| Crystal | Space group | System | Theory | Remark | Result |
|---|---|---|---|---|---|
| an extra W atom in organosilicate glass (SiCOH) with one methyl group to each Si | - | charge +2, Fermi level at mid-gap, mean over cells' lowest sites | DD-PBE0 on r2SCAN geometries | not checked against measurements; the glass is a bond-switching model; this method may prefer other sites | solution energy (against a free W atom) -0.37 eV |
| TaN (tantalum mononitride) | No. 189 | interstitial molybdenum | PBEsol on r2SCAN geometries | not checked against measurements; may not be converged with the cell's size | solution energy (against bulk Mo) 9.39 eV |
| TiAl$_3$ (titanium trialuminide) | No. 139 | substitutional scandium on the aluminum site, lowest-energy inequivalent site, rich limits bounded by the elemental phases or spontaneous vacancy formation, competing compounds not considered | RPBE on r2SCAN geometries | not checked against measurements | solution energy (Ti-rich, Sc from bulk Sc) 0.00 eV; solution energy (Al-rich, Sc from bulk Sc) 0.52 eV |
| AuAl$_2$ (purple gold) | No. 225 | substitutional potassium on the aluminum site, Δμ$_i$ ≤ 0 and vacancy E$_f$ ≥ 0 as the only bounds on the rich limits, no limits from other compounds | RPBE on r2SCAN geometries | not checked against measurements; may not be converged with the cell's size | solution energy (Au-rich, K from bulk K) 2.58 eV; solution energy (Al-rich, K from bulk K) 3.20 eV |